Calculated properties

Task: estimate the PET-OMat-S (machine-learned potential) result for the TiCoNiZn (100) surface (I4̄m2) (3.8 Å film).
Answer: γ_surf 1.89 J/m^2